Simulation summary

[HSE06 on r2SCAN geometries] amorphous multicomponent oxide with In, Ga and Zn cations in a mole ratio of 1:4:1, O atom (bonded to 1 In, 2 Ga and 1 Zn; 2.61 Å from the defect) at interstitial H (charge -1; as H on metal; nearest metals Zn at 1.8 Å, In at 1.9 Å, Ga at 2.9 Å, Zn at 2.9 Å and In at 3.1 Å) (remark: such values missed their lab check; a learned potential made the glass; usually not the lowest form at this charge): quadrupole coupling C_Q of ¹⁷O = 1.14 MHz
[r2SCAN molecular dynamics] GaInO4Zn, primary knock-on oxygen atom, layered, Ga/Zn-ordered structure, axes b < a < c, bonded to 3 In and 1 Zn, 182-atom cell at 0 K, kicked along [0.04 1 0.49], 31° from pointing at a bonded neighbour, on a line that passes 1.1 Å from the O atom 2.6 Å ahead, one trajectory after a recoil of 20.6 eV (remark: may be off, as a trajectory didn't conserve energy well): distance of the struck atom from its site (at 315 fs) = 3.74 Å, distance of the struck atom from its site (at 468.3 fs) = 3.52 Å
[r2SCAN+rVV10] H-covered Ge(001)-2×1, with its top layer of Si, band of the bend of SiH bonded to two Ge (mixed with the bend of H bonded to two Si; the lower in wavenumber of 2 such; one mode per cell) at the reacting site after the step H* + H* → H2(g) (with both atoms from the first of two neighbouring top atoms that aren't dimerised (SiH-H and SiH-H); each site atom also has an outer H), computational cell 2.6 nm² in area (remark: not checked against measurements; the product may have lower forms): infrared intensity (per cell, field normal to the surface) = 0.0 km/mol
[HSE06 on r2SCAN geometries] SiC (space group P63mc), P on C's site at the C core of the basal 90° Shockley partial, 4H polytype, Burgers vector 1/3⟨1-100⟩, line along ⟨11-20⟩, glide plane (0001), core structure: glide set, with the double-period reconstruction, one defect per 12.3 Å of line (remark: the same calculation in r2SCAN missed its lab check in Si): binding energy to the dislocation (positive if they attract, charge +1) = 1.79 eV
[RPBE] substitutional W on Sc sites at the Al3Sc(111)/O-terminated α-quartz SiO2(0001) coincidence interface, Γ = 1/0.87 atoms/nm², 3:4 interface supercell, twisted by 30°, SiO2 lattice strained 1.7% and 1.7% (remark: not checked against measurements; an idealized interface, with no sites tried inside the SiO2; the partner has distorted; a lower structure may exist): segregation energy from a substitutional site in bulk Al3Sc (negative if bound) (most stable site) = -0.57 eV
[r2SCAN on HSE06 geometries] rutile (O2Ti), osmium at the titanium position, charge +1, spin 3/2, about D2h symmetry, nucleus: O with 1 Os at 1.96 Å and 2 Ti at 1.99 to 2.00 Å, 1.96 Å from the atom with the most spin, mean of 2 alike (remark: in a test radical the isotropic part was over 25% off the all-electron value): isotropic ¹⁷O hyperfine coupling a = -3.10 MHz, axial ¹⁷O hyperfine coupling b (A∥ = a + 2b) = 2.33 MHz
[PBE0-D3(BJ) on r2SCAN+rVV10 geometries] Al2SiO5 (amorphous), reaction Al-O + NH3 → Al-NH2 + H-O of one molecule with one Al-O bond, bond selected as typical, Al–O distance 1.8 Å, first shell of 4 O for the attacked Al and 3 Al for the leaving O, Al–O–Al angles involving the bond 123°, 127° (remark: a learned potential made the glass; the attacked bond doesn't fully break): computed gap of the cell at Γ (at the transition state) = 6.54 eV, computed gap of the cell at Γ (in the product) = 6.47 eV
[DFT (r2SCAN)] amorphous indium gallium oxide with an atomic In:Ga ratio of 1:2, Ga atom (with a share of the trapped electrons; neighbours O at 1.78, 1.93 and 1.94 Å; nearest metal Ga at 2.39 Å; 2.5 Å from the defect) at an O vacancy holding one H (charge -1; as H on metal; the missing O was bonded to 3 Ga; nearest metals Ga at 1.9 Å, Ga at 2.2 Å, Ga at 2.5 Å, Ga at 2.5 Å and Ga at 2.9 Å) (remark: a learned potential made the glass; metals trap two of the electrons, and in HSE06 such forms are almost never as stable as charge +1; includes a lasting rearrangement of the glass): gain of s electrons in the atom's sphere (relative to the same atom without the defect) = 0.09
[RPBE on r2SCAN geometries] an extra P atom in amorphous Ni50Ta50, relaxed from the largest voids, mean over sites (remark: not checked against measurements; a learned potential made the glass): solution energy (against bulk P) = -1.38 eV, solution energy at the easiest hop's saddle (against bulk P) = -0.26 eV
[hybrid DFT (HSE06)] Co on Si's site near the interface of pseudomorphic Si0.75Ge0.25 on Si(001), 2.1-Å depth into Si0.75Ge0.25 relative to interface 1, bonded to 4 Si atoms (remark: one site in one model; this method missed its lab check): isotropic Co-59 hyperfine coupling of the atom with the most spin (charge state -2) = -97.8 MHz
[LAK on r2SCAN geometries] amorphous multicomponent oxide with In, Ga and Zn cations in a mole ratio of 1:2:1, 18 Zn atoms, undefected host, quenched structure no. 6 (remark: such values missed their lab check; a learned potential made the glass): mean size of the quadrupole coupling C_Q of ⁶⁷Zn (over all) = 22.1 MHz, mean size of the quadrupole coupling C_Q of ⁶⁷Zn (over the 13 bonded to 4 O) = 24.5 MHz, mean size of the quadrupole coupling C_Q of ⁶⁷Zn (over the 5 bonded to 5 O) = 16.1 MHz
[ωB97M-V//ωB97X-D3(BJ)] the product complex of the gas-phase ligand exchange SiF4 + Al(N(CH3)2)3 → SiF3N(CH3)2 + Al(N(CH3)2)2F, singlet (remark: not checked against measurements): enthalpy at 298 K relative to the separated reactants = -154.9 kJ/mol
[HSE06//r2SCAN+rVV10] F-substituted m-WO3(001), initially bare, with 5.5 O per nm² removed and 2 F added for each, reaction O(surface) + 2 HF(g) → 2 F(surface) + H2O(g), periodic surface cell, 1.08 nm² in area (remark: not checked against measurements; a rebuilt layer, which a real surface needn't reach): mean reaction energy (from zero up to this coverage) = -0.41 eV, mean reaction energy (from 3.7 per nm² up to this coverage) = -0.13 eV
[HSE06 ΔSCF on r2SCAN+rVV10 geometries] pristine β-Ga2O3(010), surface Ga atom (bonded to 3 O, and to Cl of the adsorbate; 0.3 Å below the adsorbate-free surface's top heavy atom; one of 5 alike) beside reacted TaCl5 (split into Cl4Ta (on Ga and O) and Cl (on Ga)), adsorption density 0.73 nm⁻² (remark: its lab check passed, but had no case like this; the surface is metastable, as it has a lower form; other products may be lower): core-level Ga 2p3/2 binding-energy shift (relative to the substrate's own line) = 0.26 eV
[r2SCAN+rVV10//rev-vdW-DF2] AlCl3 adsorbed on the (10-11) facet of Ni2Al3 with Al as the terminating layer (remark: the same calculation in rev-vdW-DF2 missed its lab check on binding energies): harmonic free energy of adsorption at 10 Pa (200 °C) = -1.41 eV, harmonic free energy of adsorption at 10 Pa (300 °C) = -1.16 eV, harmonic free energy of adsorption at 10 Pa (400 °C) = -0.92 eV
[DFT (r2SCAN)] polar orthorhombic HfO2 (No. 29) with Y on 12.5% of cation sites, filling adjacent cation planes perpendicular to the b axis one after another, and compensating vacancies on 3.12% of O sites, σ = 0, Hf28Y4O62 simulation cell, monodomain, direction 1 = longest axis, direction 3 = +P defined from the fluorite structure (remark: not checked against measurements): elastic constant C44 = 80 GPa, elastic constant C55 = 66 GPa, elastic constant C66 = 103 GPa